Relaxed structures from a DFT study of interstitial Al at the Si core of the Lomer edge dislocation in SiC (F-43m)

They can include metastable forms and reference structures, such as a clean host or a free molecule. Learned potentials proposed many of the starting structures, and made any amorphous part.

The defect in the dipole's cell (AlC280Si280, charge -3), relaxed in r2SCAN:
561
Lattice="15.3561 -15.482 -1.5404 15.3562 15.482 1.5401 0 0 12.3218" pbc="T T T"
Si 15.296 -13.816 0
C 16.942 -12.717 0.001
C 13.9 -12.646 0.001
Si 15.735 -9.389 0.003
Si 18.808 -9.429 0.006
Si 12.727 -9.311 0.001
Si 9.72 -9.199 0
C 14.266 -8.259 0.002
C 17.301 -8.299 0.005
C 20.41 -8.341 0.008
C 8.181 -8.181 0
C 11.26 -8.197 0.001
Si 6.653 -5.135 -0.003
Si 9.728 -5.144 0
Si 12.753 -5.075 0.005
Si 15.763 -5.008 0.011
Si 18.834 -4.949 0.007
Si 21.973 -4.894 0.003
Si 25.115 -4.902 0
C 8.19 -4.149 -0.007
C 11.212 -4.064 0.005
C 5.19 -4.02 -0.008
C 14.212 -3.948 0.02
C 17.242 -3.872 0.006
C 20.358 -3.8 0.003
C 26.74 -3.803 0
C 23.549 -3.706 0.001
Si 7.062 -0.961 -0.01
Si 9.389 -1.022 -0.009
Si 4.16 -0.651 0.001
Si 12.3 -0.737 0.013
Si 1.102 -0.58 0.002
Si 15.308 -0.61 -0.002
Si 18.388 -0.531 0
Si 28.715 -0.521 0
Si 21.564 -0.378 0
Si 25.528 -0.374 -0.001
C 15.05 -14.902 1.541
Si 14.061 -11.56 1.541
Si 17.106 -11.625 1.542
C 18.737 -10.552 1.542
C 15.648 -10.483 1.541
C 12.665 -10.367 1.54
Si 8.182 -7.167 1.54
Si 11.266 -7.175 1.541
Si 14.288 -7.194 1.542
Si 17.328 -7.192 1.544
Si 20.426 -7.198 1.542
C 6.639 -6.153 1.539
C 9.727 -6.161 1.54
C 12.778 -6.121 1.543
C 15.798 -6.096 1.546
C 18.867 -6.074 1.543
C 21.99 -6.05 1.541
Si 8.192 -3.144 1.535
Si 5.26 -2.976 1.536
Si 11.145 -3.018 1.542
Si 14.084 -2.849 1.548
Si 17.122 -2.765 1.542
Si 20.272 -2.671 1.541
Si 26.822 -2.676 1.539
Si 23.545 -2.545 1.54
C 6.784 -2.001 1.526
C 9.623 -2.044 1.537
C 3.92 -1.739 1.54
C 15.502 -1.69 1.542
C 18.588 -1.622 1.541
C 28.513 -1.615 1.54
C 21.789 -1.487 1.54
C 25.308 -1.486 1.539
Si 10.221 1.387 1.514
Si 6.212 1.461 1.537
Si 3.023 1.61 1.541
Si 13.364 1.572 1.533
Si 16.436 1.654 1.538
Si 19.444 1.758 1.54
Si 27.639 1.76 1.54
Si 22.252 2.083 1.539
Si 24.828 2.085 1.539
C 8.114 2.404 1.513
C 11.627 2.635 1.535
C 4.742 2.669 1.54
C 14.784 2.746 1.538
C 17.827 2.83 1.54
C 20.704 3.053 1.54
C 26.378 3.053 1.54
C 23.54 3.324 1.54
Si 9.733 5.897 1.528
Si 6.589 5.953 1.546
Si 12.897 6.018 1.535
Si 15.983 6.085 1.539
Si 18.992 6.17 1.541
Si 21.998 6.283 1.54
C 8.177 7.087 1.539
C 11.286 7.094 1.535
C 14.413 7.168 1.539
C 17.456 7.226 1.54
C 20.46 7.288 1.541
Si 19.002 10.437 1.537
Si 12.896 10.516 1.54
Si 15.991 10.494 1.54
C 14.504 11.616 1.541
C 17.561 11.586 1.541
C 12.499 -1.8 1.553
Si 15.295 -13.816 3.081
C 16.942 -12.717 3.082
C 13.899 -12.647 3.081
Si 15.735 -9.391 3.08
Si 18.808 -9.431 3.078
Si 12.726 -9.312 3.08
Si 9.719 -9.199 3.08
C 14.265 -8.262 3.08
C 17.301 -8.302 3.079
C 20.41 -8.342 3.075
C 8.18 -8.181 3.08
C 11.258 -8.198 3.08
Si 6.649 -5.134 3.081
Si 9.722 -5.143 3.08
Si 12.745 -5.072 3.08
Si 15.752 -5.001 3.079
Si 18.828 -4.948 3.078
Si 21.971 -4.894 3.078
Si 25.114 -4.902 3.079
C 8.185 -4.148 3.08
C 11.205 -4.061 3.08
C 5.184 -4.023 3.081
C 14.193 -3.933 3.079
C 17.232 -3.868 3.079
C 20.353 -3.799 3.079
C 26.739 -3.803 3.079
C 23.547 -3.706 3.079
Si 7.049 -0.998 3.081
Si 9.358 -1.036 3.081
Si 4.169 -0.656 3.082
Si 12.244 -0.707 3.08
Si 1.109 -0.579 3.081
Si 15.283 -0.602 3.081
Si 18.376 -0.529 3.08
Si 28.718 -0.521 3.08
Si 21.559 -0.377 3.08
Si 25.528 -0.375 3.079
C 5.88 0.397 3.082
C 10.521 0.356 3.08
C 2.779 0.525 3.082
C 13.61 0.496 3.08
C 16.688 0.568 3.08
C 19.772 0.673 3.08
C 27.318 0.676 3.081
C 22.724 1.068 3.08
C 24.361 1.068 3.079
Si 8.159 3.556 3.082
Si 11.474 3.735 3.081
Si 4.883 3.771 3.082
Si 14.616 3.836 3.08
Si 17.66 3.914 3.081
Si 20.606 4.101 3.081
Si 26.469 4.104 3.08
Si 23.537 4.289 3.08
C 9.767 4.743 3.081
C 6.569 4.785 3.082
C 12.973 4.904 3.08
C 16.07 4.992 3.08
C 19.054 5.114 3.081
C 22.01 5.277 3.08
C 25.065 5.276 3.08
Si 11.282 8.246 3.08
Si 8.184 8.251 3.081
Si 14.398 8.278 3.08
Si 17.444 8.297 3.08
Si 20.458 8.312 3.08
C 9.738 9.424 3.08
C 12.852 9.388 3.08
C 15.937 9.4 3.08
C 18.957 9.386 3.079
Si 14.621 12.721 3.08
Si 17.683 12.674 3.081
C 16.25 13.814 3.081
C 15.041 -14.904 4.621
Si 14.051 -11.56 4.622
Si 17.084 -11.623 4.623
C 15.634 -10.479 4.621
C 18.708 -10.537 4.618
C 12.659 -10.365 4.62
Si 8.181 -7.167 4.62
Si 11.264 -7.175 4.619
Si 14.285 -7.193 4.618
Si 17.322 -7.19 4.615
Si 20.413 -7.184 4.608
Si 23.533 -7.221 4.618
C 6.638 -6.153 4.622
C 9.726 -6.161 4.62
C 12.776 -6.12 4.617
C 15.794 -6.095 4.613
C 18.859 -6.067 4.613
C 21.983 -6.044 4.617
Si 8.193 -3.144 4.626
Si 5.26 -2.976 4.627
Si 11.146 -3.018 4.618
Si 14.084 -2.85 4.612
Si 17.123 -2.766 4.619
Si 20.272 -2.672 4.619
Si 26.821 -2.675 4.619
Si 23.544 -2.546 4.619
C 6.784 -2.001 4.636
C 9.623 -2.044 4.624
C 12.501 -1.802 4.606
C 3.921 -1.739 4.623
C 15.503 -1.691 4.618
C 18.589 -1.623 4.619
C 28.512 -1.616 4.62
C 21.789 -1.488 4.619
C 25.308 -1.486 4.619
Si 10.223 1.386 4.647
Si 6.212 1.46 4.628
Si 3.023 1.609 4.623
Si 13.365 1.572 4.627
Si 16.436 1.654 4.623
Si 19.444 1.757 4.621
Si 27.639 1.76 4.621
Si 22.252 2.083 4.621
Si 24.828 2.084 4.62
C 11.628 2.634 4.626
C 4.742 2.669 4.625
C 14.785 2.746 4.622
C 17.827 2.83 4.621
C 20.704 3.053 4.621
C 26.378 3.053 4.62
C 23.54 3.324 4.62
Si 9.733 5.897 4.634
Si 6.589 5.953 4.618
Si 12.897 6.017 4.625
Si 15.983 6.085 4.621
Si 18.993 6.171 4.62
Si 21.997 6.284 4.62
C 8.177 7.087 4.624
C 11.286 7.094 4.626
C 14.413 7.168 4.621
C 17.456 7.228 4.62
C 20.46 7.29 4.62
Si 19 10.436 4.621
Si 12.896 10.516 4.62
Si 15.99 10.495 4.62
C 14.504 11.616 4.62
C 17.56 11.586 4.621
C 8.114 2.404 4.652
C 20.373 -8.306 6.145
C 14.212 -3.949 6.141
Si 12.302 -0.739 6.147
C 10.645 0.287 6.138
Si 15.27 -13.815 6.162
C 16.887 -12.714 6.163
C 13.879 -12.646 6.162
Si 15.723 -9.387 6.16
Si 18.783 -9.418 6.156
Si 12.721 -9.31 6.16
Si 9.718 -9.198 6.16
C 14.258 -8.256 6.159
C 17.284 -8.291 6.158
C 8.18 -8.18 6.161
C 11.256 -8.196 6.16
Si 6.653 -5.135 6.165
Si 9.728 -5.144 6.161
Si 12.753 -5.075 6.155
Si 15.762 -5.009 6.15
Si 18.832 -4.951 6.156
Si 21.969 -4.893 6.159
Si 25.112 -4.901 6.16
C 8.19 -4.149 6.168
C 11.212 -4.064 6.155
C 5.19 -4.02 6.17
C 17.241 -3.874 6.156
C 20.356 -3.8 6.159
C 26.739 -3.802 6.159
C 23.547 -3.706 6.159
Si 7.063 -0.96 6.173
Si 9.39 -1.022 6.17
Si 4.16 -0.651 6.162
Si 1.102 -0.58 6.16
Si 15.309 -0.611 6.163
Si 18.388 -0.532 6.161
Si 28.714 -0.521 6.16
Si 21.564 -0.378 6.16
Si 25.528 -0.375 6.16
C 5.856 0.413 6.175
C 2.761 0.523 6.164
C 13.656 0.477 6.16
C 16.71 0.562 6.16
C 19.782 0.671 6.16
C 27.313 0.674 6.161
C 22.727 1.067 6.16
C 24.361 1.068 6.16
Si 8.064 3.561 6.213
Si 11.485 3.707 6.187
Si 4.838 3.786 6.163
Si 14.625 3.832 6.167
Si 17.664 3.914 6.162
Si 20.608 4.102 6.161
Si 26.465 4.104 6.16
Si 23.536 4.29 6.16
C 9.746 4.719 6.192
C 6.521 4.823 6.157
C 12.972 4.9 6.166
C 16.074 4.994 6.16
C 19.056 5.116 6.16
C 22.01 5.278 6.16
C 25.063 5.278 6.16
Si 11.282 8.251 6.163
Si 14.398 8.28 6.161
Si 17.444 8.297 6.162
Si 20.458 8.312 6.162
C 9.735 9.427 6.159
C 12.852 9.391 6.161
C 15.938 9.401 6.161
C 18.957 9.386 6.163
Si 14.621 12.721 6.16
Si 17.683 12.674 6.161
C 16.25 13.815 6.161
C 15.03 -14.906 7.702
Si 14.04 -11.559 7.702
Si 17.056 -11.62 7.703
C 15.616 -10.473 7.703
C 18.664 -10.519 7.703
C 12.652 -10.363 7.701
Si 8.184 -7.168 7.702
Si 11.268 -7.175 7.7
Si 14.286 -7.191 7.7
Si 17.319 -7.187 7.701
Si 20.411 -7.182 7.702
Si 23.527 -7.217 7.701
C 6.64 -6.156 7.702
C 9.731 -6.161 7.701
C 12.779 -6.116 7.699
C 15.793 -6.089 7.698
C 18.858 -6.068 7.701
C 21.98 -6.042 7.701
Si 8.211 -3.142 7.71
Si 5.272 -2.966 7.71
Si 11.179 -3.027 7.697
Si 14.133 -2.886 7.678
Si 17.145 -2.775 7.698
Si 20.281 -2.674 7.7
Si 26.821 -2.675 7.7
Si 23.546 -2.546 7.7
C 6.813 -1.98 7.72
C 9.646 -2.05 7.704
C 12.58 -1.865 7.66
C 3.923 -1.739 7.703
C 15.54 -1.708 7.697
C 18.608 -1.628 7.7
C 28.511 -1.616 7.7
C 21.797 -1.49 7.7
C 25.308 -1.486 7.7
Si 6.044 1.545 7.706
Si 13.441 1.55 7.711
Si 2.958 1.62 7.702
Si 16.47 1.647 7.703
Si 19.458 1.756 7.702
Si 27.629 1.76 7.701
Si 22.255 2.083 7.701
Si 24.827 2.085 7.7
C 11.761 2.596 7.71
C 4.59 2.691 7.704
C 14.835 2.739 7.702
C 17.848 2.83 7.701
C 20.711 3.054 7.701
C 26.372 3.055 7.7
C 23.541 3.325 7.7
Si 9.716 5.908 7.708
Si 6.534 6.016 7.679
Si 12.892 6.019 7.704
Si 15.982 6.086 7.701
Si 18.993 6.171 7.701
Si 21.998 6.284 7.701
C 8.157 7.104 7.699
C 11.28 7.1 7.704
C 14.411 7.169 7.701
C 17.456 7.227 7.701
C 20.46 7.289 7.701
Si 19.002 10.437 7.705
Si 12.896 10.518 7.7
Si 15.991 10.495 7.701
C 14.504 11.617 7.7
C 17.562 11.586 7.702
Si 10.556 1.168 7.808
C 7.635 2.599 7.797
Si 15.27 -13.815 9.242
C 16.888 -12.714 9.243
C 13.879 -12.646 9.242
Si 15.723 -9.386 9.244
Si 18.783 -9.417 9.25
Si 12.722 -9.31 9.242
Si 9.719 -9.198 9.241
C 14.259 -8.255 9.243
C 17.284 -8.289 9.246
C 8.181 -8.181 9.242
C 11.258 -8.195 9.242
Si 6.655 -5.138 9.242
Si 9.735 -5.145 9.242
Si 12.759 -5.074 9.242
Si 15.765 -5.007 9.243
Si 18.836 -4.952 9.245
Si 21.971 -4.893 9.244
Si 25.113 -4.901 9.241
C 8.195 -4.156 9.242
C 11.22 -4.063 9.242
C 5.191 -4.023 9.242
C 14.214 -3.942 9.242
C 17.247 -3.875 9.243
C 20.359 -3.801 9.243
C 26.74 -3.802 9.24
C 23.548 -3.706 9.241
Si 9.531 -1.016 9.241
Si 7.032 -0.94 9.242
Si 12.508 -0.874 9.241
Si 4.134 -0.653 9.243
Si 1.091 -0.58 9.242
Si 15.369 -0.619 9.241
Si 18.411 -0.534 9.241
Si 28.71 -0.522 9.241
Si 21.571 -0.378 9.241
Si 25.528 -0.374 9.24
C 10.993 0.052 9.241
C 5.812 0.427 9.243
C 13.764 0.447 9.241
C 2.74 0.524 9.243
C 16.759 0.555 9.241
C 19.802 0.669 9.241
C 27.309 0.673 9.242
C 22.732 1.067 9.241
C 24.364 1.069 9.24
Al 8.594 1.481 9.237
Si 11.481 3.691 9.242
Si 4.769 3.807 9.243
Si 7.826 3.801 9.243
Si 14.629 3.83 9.24
Si 17.668 3.913 9.241
Si 20.609 4.102 9.241
Si 26.461 4.105 9.241
Si 23.536 4.29 9.241
C 9.687 4.742 9.242
C 12.965 4.903 9.241
C 6.385 4.969 9.244
C 16.076 4.995 9.241
C 19.058 5.116 9.241
C 22.011 5.279 9.241
C 25.061 5.279 9.241
Si 11.28 8.254 9.241
Si 14.397 8.281 9.241
Si 17.443 8.296 9.242
Si 20.458 8.31 9.242
C 9.733 9.429 9.241
C 12.852 9.392 9.24
C 15.938 9.401 9.241
C 18.957 9.384 9.243
Si 14.62 12.721 9.24
Si 17.683 12.673 9.241
C 16.249 13.814 9.241
C 20.374 -8.305 9.26
Si 10.557 1.17 10.671
C 7.641 2.596 10.691
C 15.041 -14.904 10.783
Si 14.052 -11.559 10.782
Si 17.085 -11.622 10.783
C 15.634 -10.477 10.784
C 18.708 -10.536 10.788
C 12.66 -10.365 10.782
Si 8.184 -7.168 10.782
Si 11.269 -7.175 10.783
Si 14.288 -7.191 10.785
Si 17.323 -7.188 10.788
Si 20.414 -7.183 10.796
Si 23.534 -7.221 10.784
C 6.64 -6.157 10.781
C 9.732 -6.162 10.782
C 12.78 -6.117 10.784
C 15.796 -6.09 10.788
C 18.861 -6.067 10.791
C 21.985 -6.043 10.786
Si 8.211 -3.142 10.773
Si 5.272 -2.967 10.774
Si 11.178 -3.027 10.785
Si 14.132 -2.885 10.805
Si 17.145 -2.774 10.785
Si 20.281 -2.674 10.784
Si 26.821 -2.676 10.781
Si 23.547 -2.546 10.782
C 6.812 -1.98 10.764
C 9.645 -2.049 10.779
C 12.579 -1.864 10.822
C 3.923 -1.739 10.783
C 15.539 -1.708 10.786
C 18.608 -1.627 10.783
C 28.511 -1.616 10.782
C 21.797 -1.489 10.782
C 25.308 -1.486 10.781
Si 6.045 1.545 10.781
Si 13.441 1.55 10.772
Si 2.959 1.62 10.783
Si 16.469 1.647 10.778
Si 19.458 1.756 10.78
Si 27.629 1.76 10.781
Si 22.255 2.083 10.781
Si 24.827 2.085 10.781
C 11.76 2.597 10.775
C 4.592 2.691 10.783
C 14.834 2.74 10.778
C 17.848 2.83 10.782
C 20.711 3.054 10.782
C 26.372 3.055 10.781
C 23.541 3.325 10.781
Si 9.717 5.908 10.776
Si 6.535 6.017 10.808
Si 12.892 6.019 10.778
Si 15.982 6.085 10.781
Si 18.992 6.17 10.782
Si 21.998 6.284 10.782
C 8.158 7.104 10.785
C 11.28 7.1 10.778
C 14.411 7.169 10.78
C 17.456 7.226 10.782
C 20.46 7.288 10.782
Si 19.002 10.436 10.782
Si 12.897 10.518 10.781
Si 15.991 10.495 10.781
C 14.505 11.617 10.781
C 17.563 11.587 10.782
C 10.641 0.291 12.343
C 5.856 0.413 12.311
C 2.762 0.524 12.323
C 13.655 0.478 12.322
C 16.709 0.563 12.322
C 19.782 0.672 12.322
C 27.313 0.675 12.322
C 22.727 1.068 12.321
C 24.362 1.069 12.321
Si 8.065 3.562 12.273
Si 11.485 3.708 12.296
Si 4.838 3.788 12.324
Si 14.624 3.832 12.315
Si 17.664 3.913 12.321
Si 20.608 4.102 12.322
Si 26.466 4.105 12.321
Si 23.537 4.29 12.321
C 9.746 4.72 12.292
C 6.521 4.824 12.329
C 12.972 4.901 12.315
C 16.074 4.993 12.321
C 19.056 5.115 12.323
C 22.011 5.278 12.322
C 25.064 5.278 12.322
Si 11.282 8.252 12.319
Si 14.398 8.28 12.32
Si 17.444 8.296 12.322
Si 20.458 8.31 12.322
C 9.736 9.428 12.322
C 12.852 9.391 12.321
C 15.938 9.401 12.321
C 18.957 9.383 12.321
Si 14.62 12.72 12.322
Si 17.683 12.673 12.323
C 16.249 13.813 12.323
